{"formula": "reaction Ru(C6H6)(chd)* → Ru(cyclo[CCHCHCHCHCH])(chd)* + H* on Ru(10-15) precovered with 5.9 CO per nm²", "case": "1.69 nm² cell, chd: 1,3-cyclohexadiene", "xc": "optB88-vdW//rev-vdW-DF2", "remark": "the same calculation in rev-vdW-DF2 missed its lab check on clean surfaces' barriers; any barrier to entering the layer is left out", "ETS relative to the gas-phase reactant [eV]": -3.20}
{"formula": "the reaction Rh(acac)3* → Rh(acac)2* + acac* on Rh(211) precovered with 5.6 NH per nm²", "case": "1.78 nm² cell, acac: acetylacetonate", "xc": "RPBE//rev-vdW-DF2", "remark": "any barrier to entering the layer is left out; DFT didn't follow the whole path", "ETS relative to the gas-phase reactant [eV]": 2.98}
{"formula": "CH3CH2I* → C2H5* + I* on Ir(111) at a MeCp precoverage of 1.9 nm⁻²", "case": "1.61 nm² cell", "xc": "rev-vdW-DF2", "remark": "this method missed its lab check on clean surfaces' barriers; any barrier to entering the layer is left out; further bonds break past the saddle", "ETS relative to the gas-phase reactant [eV]": -0.56}
{"formula": "formation of HCO* and OH* from HCOOH* on molybdenum (110) precovered with CH2CHCHCH2 at an areal density of 1.8 × 10¹⁴ cm⁻²", "case": "1.12 nm² cell", "xc": "rev-vdW-DF2", "remark": "this method missed its lab check on clean surfaces' barriers; the layer has a lower arrangement that the search missed; any barrier to entering the layer is left out", "ETS relative to the gas-phase reactant [eV]": -1.44}